Calculated properties

Within DFT-r2SCAN, monoclinic IrPd2Ga8 [C2/m] is found to have an electrons per atom (filled shells, Ir 5d) of 8.1, a band centre from the Fermi level (filled shells, Ir 5d) of -3.34 eV, an electrons per atom (filled shells, Pd 4d) of 9.3, a band centre from the Fermi level (filled shells, Pd 4d) of -3.77 eV, an electrons per atom (filled shells, Ga 4s) of 1.1 and a band centre from the Fermi level (filled shells, Ga 4s) of -6.63 eV.
trigonal K3YSb2O6 [P-3m1] was studied in DFT-r2SCAN, where its electrons per atom (filled shells, K 3p) equals 6.0, its band centre from the valence band top (filled shells, K 3p) equals -12.40 eV, its electrons per atom (filled shells, Y 4d) equals 1.2, its band centre from the valence band top (filled shells, Y 4d) equals -2.63 eV, its electrons per atom (filled shells, Sb 5s) equals 1.3 and its band centre from the valence band top (filled shells, Sb 5s) equals -6.32 eV.
triclinic C6H19N7O4 [P-1] was studied in r2SCAN+rVV10, where its electrons per atom (filled shells, C 2p) equals 2.2, its band centre from the valence band top (filled shells, C 2p) equals -5.27 eV, its electrons per atom (filled shells, H 1s) equals 0.6, its band centre from the valence band top (filled shells, H 1s) equals -6.29 eV, its electrons per atom (filled shells, O 2p) equals 4.7 and its band centre from the valence band top (filled shells, O 2p) equals -2.59 eV.
rhombohedral CaAu4ZnIn2 [R-3m] was studied in DFT-r2SCAN, where its electrons per atom (filled shells, In 5p) equals 2.6 and its band centre from the Fermi level (filled shells, In 5p) equals -3.38 eV.
Within r2SCAN+rVV10, monoclinic Na2TlPaTe4 [P2/m] is found to have an electrons per atom (filled shells, Te 5s) of 1.7, a band centre from the valence band top (filled shells, Te 5s) of -10.63 eV, an electrons per atom (filled shells, Te 5p) of 4.5 and a band centre from the valence band top (filled shells, Te 5p) of -2.13 eV.
C15H16BrNO5 [P-1] was studied in r2SCAN+rVV10, where its electrons per atom (filled shells, N 2p) equals 1.9, its band centre from the valence band top (filled shells, N 2p) equals -8.18 eV, its electrons per atom (filled shells, Br 4p) equals 5.0 and its band centre from the valence band top (filled shells, Br 4p) equals -2.34 eV.
tetragonal BaMgBiSb [I4/mmm] was studied in r2SCAN+rVV10, where its electrons per atom (filled shells, Ba 5p) equals 6.0, its band centre from the Fermi level (filled shells, Ba 5p) equals -13.54 eV, its electrons per atom (filled shells, Bi 6s) equals 1.8, its band centre from the Fermi level (filled shells, Bi 6s) equals -10.54 eV, its electrons per atom (filled shells, Bi 6p) equals 4.8 and its band centre from the Fermi level (filled shells, Bi 6p) equals -2.00 eV.
Within DFT-r2SCAN, cubic Ta3Zn3C [Fd-3m] is found to have an electrons per atom (filled shells, Ta 5d) of 4.2, a band centre from the Fermi level (filled shells, Ta 5d) of -2.77 eV, an electrons per atom (filled shells, Zn 3d) of 9.9, a band centre from the Fermi level (filled shells, Zn 3d) of -7.61 eV, an electrons per atom (filled shells, C 2p) of 3.3 and a band centre from the Fermi level (filled shells, C 2p) of -4.80 eV.
Within DFT-r2SCAN, tetragonal SrIr4Sn6 [I-42m] is found to have an electrons per atom (filled shells, Ir 5d) of 8.2, a band centre from the Fermi level (filled shells, Ir 5d) of -3.27 eV, an electrons per atom (filled shells, Sn 5s) of 1.5, a band centre from the Fermi level (filled shells, Sn 5s) of -8.13 eV, an electrons per atom (filled shells, Sn 5p) of 2.6 and a band centre from the Fermi level (filled shells, Sn 5p) of -3.82 eV.
triclinic C9H9NO2 [P-1] was studied in r2SCAN+rVV10, where its electrons per atom (filled shells, C 2p) equals 2.7, its band centre from the valence band top (filled shells, C 2p) equals -5.10 eV, its electrons per atom (filled shells, H 1s) equals 0.6, its band centre from the valence band top (filled shells, H 1s) equals -5.68 eV, its electrons per atom (filled shells, O 2p) equals 4.4 and its band centre from the valence band top (filled shells, O 2p) equals -3.79 eV.
Within DFT-r2SCAN, rhombohedral ordered CaMg1.5Zn0.5 [R-3m] is found to have an electrons per atom (filled shells, Zn 3d) of 10 and a band centre from the Fermi level (filled shells, Zn 3d) of -7.15 eV.
Within DFT-r2SCAN, orthorhombic Y6Sn5 [Ibam] is found to have an electrons per atom (filled shells, Y 4d) of 2.0, a band centre from the Fermi level (filled shells, Y 4d) of -1.72 eV, an electrons per atom (filled shells, Sn 5s) of 1.4, a band centre from the Fermi level (filled shells, Sn 5s) of -7.13 eV, an electrons per atom (filled shells, Sn 5p) of 3.1 and a band centre from the Fermi level (filled shells, Sn 5p) of -1.81 eV.
Within DFT-r2SCAN, ScPdAgIn [F-43m] is found to have an electrons per atom (filled shells, In 5s) of 1.2, a band centre from the Fermi level (filled shells, In 5s) of -6.27 eV, an electrons per atom (filled shells, In 5p) of 2.7 and a band centre from the Fermi level (filled shells, In 5p) of -2.79 eV.
monoclinic Ba3Sc2Sb4 [C2/m] was studied in r2SCAN+rVV10, where its electrons per atom (filled shells, Ba 5p) equals 6.0, its band centre from the valence band top (filled shells, Ba 5p) equals -14.01 eV, its electrons per atom (filled shells, Sc 3d) equals 1.7, its band centre from the valence band top (filled shells, Sc 3d) equals -1.99 eV, its electrons per atom (filled shells, Sb 5s) equals 1.7 and its band centre from the valence band top (filled shells, Sb 5s) equals -8.89 eV.
cubic CuSb2S4 [Fd-3m] was studied in DFT-r2SCAN, where its electrons per atom (filled shells, Cu 3d) equals 9.6, its band centre from the Fermi level (filled shells, Cu 3d) equals -2.38 eV, its electrons per atom (filled shells, Sb 5s) equals 1.9, its band centre from the Fermi level (filled shells, Sb 5s) equals -8.54 eV, its electrons per atom (filled shells, Sb 5p) equals 2.3 and its electrons per atom (filled shells, S 3p) equals 4.6.
trigonal CsLiReBr6 [P-31c] was studied in r2SCAN+rVV10, where its electrons per atom (filled shells, Cs 5p) equals 6.0, its band centre from the valence band top (filled shells, Cs 5p) equals -7.50 eV, its electrons per atom (filled shells, Re 5d) equals 5.1, its band centre from the valence band top (filled shells, Re 5d) equals -2.75 eV, its electrons per atom (filled shells, Br 4p) equals 5.4 and its band centre from the valence band top (filled shells, Br 4p) equals -2.15 eV.
Within r2SCAN+U, triclinic Bi6FeNb3O18 [P1] is found to have an electrons per atom (filled shells, Bi 6s) of 1.8, a band centre from the valence band top (filled shells, Bi 6s) of -8.02 eV, an electrons per atom (filled shells, Bi 6p) of 1.3, a band centre from the valence band top (filled shells, Bi 6p) of -3.49 eV, an electrons per atom (filled shells, Fe 3d) of 5.6 and a band centre from the valence band top (filled shells, Fe 3d) of -5.51 eV.
monoclinic Sr2Ca2CuCo3O12 [Pm] was studied in r2SCAN+U, where its electrons per atom (filled shells, Cu 3d) equals 9.0, its band centre from the Fermi level (filled shells, Cu 3d) equals -3.29 eV, its electrons per atom (filled shells, Co 3d) equals 6.8, its band centre from the Fermi level (filled shells, Co 3d) equals -4.86 eV, its electrons per atom (filled shells, O 2p) equals 5.0 and its band centre from the Fermi level (filled shells, O 2p) equals -2.43 eV.
rhombohedral Li2ReO3 [R-3c] was studied in DFT-r2SCAN, where its electrons per atom (filled shells, Re 5d) equals 4.7, its band centre from the valence band top (filled shells, Re 5d) equals -3.75 eV, its electrons per atom (filled shells, O 2p) equals 5.1 and its band centre from the valence band top (filled shells, O 2p) equals -4.98 eV.
Within DFT-r2SCAN, hexagonal ScRhGe [P-62m] is found to have an electrons per atom (filled shells, Sc 3d) of 1.8, a band centre from the Fermi level (filled shells, Sc 3d) of -2.19 eV, an electrons per atom (filled shells, Rh 4d) of 8.3, a band centre from the Fermi level (filled shells, Rh 4d) of -2.81 eV, an electrons per atom (filled shells, Ge 4s) of 1.4 and a band centre from the Fermi level (filled shells, Ge 4s) of -9.30 eV.
FeP4 [C2221] was studied in DFT-r2SCAN, where its electrons per atom (filled shells, Fe 3d) equals 7.1, its band centre from the valence band top (filled shells, Fe 3d) equals -1.66 eV, its electrons per atom (filled shells, P 3p) equals 3.4 and its band centre from the valence band top (filled shells, P 3p) equals -4.66 eV.
Within DFT-r2SCAN, Ce2Fe12Co5 [R-3m] is found to have an electrons per atom (filled shells, Ce 5d) of 2.8, a band centre from the Fermi level (filled shells, Ce 5d) of -2.56 eV, an electrons per atom (filled shells, Ce 4f) of 1.0, a band centre from the Fermi level (filled shells, Ce 4f) of -0.79 eV, an electrons per atom (filled shells, Fe 3d) of 6.7 and a band centre from the Fermi level (filled shells, Fe 3d) of -2.77 eV.
Within DFT-r2SCAN, MoFe2ZnN [P4/mmm] is found to have an electrons per atom (filled shells, N 2p) of 4.2 and a band centre from the Fermi level (filled shells, N 2p) of -7.08 eV.
Within DFT-r2SCAN, orthorhombic CeNiGa2 [Cmmm] is found to have an electrons per atom (filled shells, Ga 4s) of 1.1, a band centre from the Fermi level (filled shells, Ga 4s) of -6.49 eV, an electrons per atom (filled shells, Ga 4p) of 2.2 and a band centre from the Fermi level (filled shells, Ga 4p) of -2.48 eV.
monoclinic ScHf2Zr3N6 [C2/m] was studied in DFT-r2SCAN, where its electrons per atom (filled shells, N 2p) equals 4.2 and its band centre from the Fermi level (filled shells, N 2p) equals -5.31 eV.
monoclinic Rb2LaThS4 [P2/m] was studied in r2SCAN+rVV10, where its electrons per atom (filled shells, Th 5f) equals 0.5, its band centre from the Fermi level (filled shells, Th 5f) equals -3.79 eV, its electrons per atom (filled shells, S 3p) equals 4.8 and its band centre from the Fermi level (filled shells, S 3p) equals -4.25 eV.
Within DFT-r2SCAN, cubic V3Al2N [P4132] is found to have an electrons per atom (filled shells, V 3d) of 3.9, a band centre from the Fermi level (filled shells, V 3d) of -2.19 eV, an electrons per atom (filled shells, Al 3p) of 2.4, a band centre from the Fermi level (filled shells, Al 3p) of -3.80 eV, an electrons per atom (filled shells, N 2p) of 4.1 and a band centre from the Fermi level (filled shells, N 2p) of -5.71 eV.
Ba2Au6InGa [C2/m] was studied in DFT-r2SCAN, where its electrons per atom (filled shells, In 5p) equals 2.7, its band centre from the Fermi level (filled shells, In 5p) equals -3.02 eV, its electrons per atom (filled shells, Ga 4s) equals 1.4, its band centre from the Fermi level (filled shells, Ga 4s) equals -7.06 eV, its electrons per atom (filled shells, Ga 4p) equals 2.7 and its band centre from the Fermi level (filled shells, Ga 4p) equals -3.39 eV.
Within DFT-r2SCAN, BaPd5Ge3 [Cmcm] is found to have an electrons per atom (filled shells, Ba 5p) of 6.0, a band centre from the Fermi level (filled shells, Ba 5p) of -13.56 eV, an electrons per atom (filled shells, Pd 4d) of 9.3, a band centre from the Fermi level (filled shells, Pd 4d) of -3.29 eV, an electrons per atom (filled shells, Ge 4s) of 1.5 and a band centre from the Fermi level (filled shells, Ge 4s) of -8.87 eV.
orthorhombic K8P2Po [Immm] was studied in r2SCAN+rVV10, where its electrons per atom (filled shells, K 3p) equals 6.0, its band centre from the valence band top (filled shells, K 3p) equals -14.93 eV, its electrons per atom (filled shells, P 3p) equals 4.8, its band centre from the valence band top (filled shells, P 3p) equals -0.30 eV, its electrons per atom (filled shells, Po 6p) equals 5.3 and its band centre from the valence band top (filled shells, Po 6p) equals -2.14 eV.
hexagonal Ho2Mn12P7 [P-6] was studied in DFT-r2SCAN, where its electrons per atom (filled shells, Ho 5d) equals 2.5, its band centre from the Fermi level (filled shells, Ho 5d) equals -3.42 eV, its electrons per atom (filled shells, Mn 3d) equals 5.8, its band centre from the Fermi level (filled shells, Mn 3d) equals -2.76 eV, its electrons per atom (filled shells, P 3p) equals 4.0 and its band centre from the Fermi level (filled shells, P 3p) equals -4.81 eV.
monoclinic BaGaSb3 [Cc] was studied in r2SCAN+rVV10, where its electrons per atom (filled shells, Ba 5p) equals 6.0, its band centre from the valence band top (filled shells, Ba 5p) equals -13.60 eV, its electrons per atom (filled shells, Ga 4s) equals 1.2, its band centre from the valence band top (filled shells, Ga 4s) equals -6.58 eV, its electrons per atom (filled shells, Ga 4p) equals 2.1 and its electrons per atom (filled shells, Sb 5s) equals 1.7.